Task: estimate the r2SCAN+rVV10 result for Bi2BaO4 (No. 166).
Answer: nearest neighbours (Bi–O) 2.01 Å and nearest neighbours (Ba–O) 2.66 Å